With r2SCAN+rVV10, we obtain for 3C-Ag a density of states within about 0.4 eV of the Fermi energy of 0.268 states/eV per atom, a G_Hill of 33.50 GPa, a Young's modulus E in the Hill approximation of 91.52 GPa, an elastic modulus C11 of 137.3 GPa, an elastic modulus C12 of 101.9 GPa and an elastic modulus C44 of 51.25 GPa. Experimentally, it has a shear modulus of 30 GPa (bulk), a Young's modulus of 75.8 GPa (298 K), a C11 of 123 GPa, a C12 of 89.7 GPa (single crystal, 293 K, isothermal) and a C44 of 46 GPa (fcc, single crystal). With PBE, we obtain for the neutral Si vacancy (V_Si) (site 2 of 2) in Ge₃Si₂C₃ (space group P3m1) (simulation box of 32 atoms) a density of states within about 0.4 eV of the Fermi energy of 0.141 states/eV per atom. With PBE, we obtain for HfTe₂ (space group P3̄m1) a density of states within about 0.4 eV of the Fermi energy of 0.260 states/eV per atom. Calculations on a substitutional In atom (In_Ge) in α-Ge (sublattice concentration 1/32) with PBE yield a density of states within about 0.4 eV of the Fermi energy of 0.111 states/eV per atom. Calculations on a neutral Al-on-Ga antisite (site 1 of 6) in Ga3AlN3As (space group P3m1) (48-atom cell) with PBE yield a density of states within about 0.4 eV of the Fermi energy of 0.129 states/eV per atom. Calculations on MgAg₅Cd₄ (space group P4/mmm) with PBE yield a density of states within about 0.4 eV of the Fermi energy of 0.251 states/eV per atom. With PBE, we obtain for a Zn-for-Au substitution (Zn_Au) in AuSb₂ (space group Pa3̄) (x_Zn = 12.5%) a density of states within about 0.4 eV of the Fermi energy of 0.416 states/eV per atom. Calculations on a Sb-for-Se substitution (Sb_Se) (site 2 of 3) in Ge₅S₇Se₃ (space group P3m1) (sublattice concentration 1/12) with r2SCAN+D3(BJ)-ATM yield a density of states within about 0.4 eV of the Fermi energy of 0.116 states/eV per atom. Calculations on a C-for-N substitution (C_N) (next to 2 Nb and 4 Ta) in TaNbN₂ (space group Pmm2) (x_C = 6.25%) with PBEsol (remark: doubtful) yield a density of states within about 0.4 eV of the Fermi energy of 0.174 states/eV per atom. Calculations on SeS₃ (space group Cmc2₁) with rev-vdW-DF2 yield a density of states within about 0.4 eV of the Fermi energy of 0.468 states/eV per atom. Calculations on a neutral Fe-on-Pd antisite in Fe4CoPdNi2 (space group Amm2) (32-atom cell) with PBEsol yield a density of states within about 0.4 eV of the Fermi energy of 1.077 states/eV per atom, a spin polarisation near the Fermi level of -45.47 %, a total magnetic moment per cell of 56.37 μ_B and a maximum local spin moment of 2.665 μ_B. Calculations on NbWS₂Se₂ (space group P6̄m2) with SCAN (remark: doubtful) yield a density of states within about 0.4 eV of the Fermi energy of 0.398 states/eV per atom.